* *RuOF4 → *RuOF3 + *F on Ru(0001) predosed with oxygen to 9.8 atoms nm⁻², surface cell area 1.02 nm²: harmonic transition-state theory on optB88-vdW//rev-vdW-DF2 (remark: the same calculation in rev-vdW-DF2 missed its lab check on clean surfaces' barriers; the layer rearranges into a higher form than its reference, and a lower one may exist; the barrier may be too high, as the path starts above the reactants' lowest state; the path may rise further; only an estimate, as no saddle converged; may be too fast, as any rise to the separated fragments isn't counted) log10 of the forward rate constant in s⁻¹ (200 °C) 5.8, log10 of the forward rate constant in s⁻¹ (300 °C) 7.0, log10 of the forward rate constant in s⁻¹ (400 °C) 7.9
* decomposition of adsorbed BH2OC(CF3)(CHC(CF3)(O)) to adsorbed hfac and BH2 on Rh(100), hfac: hexafluoroacetylacetonate: harmonic transition-state theory on RPBE//rev-vdW-DF2 (remark: a lower, chelated state may have been missed) log10 of the forward rate constant in s⁻¹ (200 °C) 6.1, log10 of the forward rate constant in s⁻¹ (300 °C) 7.3, log10 of the forward rate constant in s⁻¹ (400 °C) 8.1
* CHCHO* → CHCO* + H* on Ir(100): harmonic transition-state theory on RPBE//rev-vdW-DF2 (remark: the saddle has no imaginary mode on a rigid slab; the saddle is mainly another motion than the bond's breaking) log10 of the forward rate constant in s⁻¹ (200 °C) 8.3, log10 of the forward rate constant in s⁻¹ (300 °C) 9.2, log10 of the forward rate constant in s⁻¹ (400 °C) 9.8, log10 of the backward rate constant in s⁻¹ (300 °C, per site at unit coverages) 3.5